bare α-Al2O3(0001), ordered monolayer of the carboxylic acid C8H8O2 (R-COOH → RCOO* + H*, R = benzyl, H* on a surface anion), 5.11 molecules per nm², 2 per cell; rev-vdW-DF2 (remark: includes a rearrangement of the surface); mean number of adsorbate–substrate bonds: 2 per molecule; mean bond length between adsorbate O and surface Al: 1.92 angstrom
(0001) face of 4H-SiC fully covered with OH, one on each surface Si atom, ordered monolayer of the aminosilane C16H21NSi (O-H* + R-SiMe2(NMe2) → O-SiMe2R* + HNMe2, R = biphenyl-4-yl), 2.04 molecules per nm², 1 per cell; rev-vdW-DF2 (remark: on the hexagonally stacked one of this polytype's two terraces; the reference surface relaxed to a lower form); mean number of adsorbate–substrate bonds: 1 per molecule; Si–O adsorption bond length (Si of the molecule, O of the surface): 1.67 angstrom
bare Au(111) substrate, ordered monolayer of the carboxylic acid C8H8O2 (R-COOH → RCOO* + ½ H2, R = benzyl), 3.92 molecules per nm², 2 per cell; rev-vdW-DF2 (remark: without the herringbone reconstruction); mean number of adsorbate–substrate bonds: 2 per molecule; mean bond length between adsorbate O and surface Au: 2.23 angstrom
clean hexagonal La$_{2}$O$_{3}$(0001) slab, ordered monolayer of the carboxylic acid C7H6O2 (R-COOH → RCOO* + H*, R = phenyl, H* on a surface anion), 2.99 molecules per nm², 2 per cell; rev-vdW-DF2 (remark: includes a rearrangement of the surface); mean number of adsorbate–substrate bonds: 4 per molecule; mean bond length between adsorbate O and surface La: 2.79 angstrom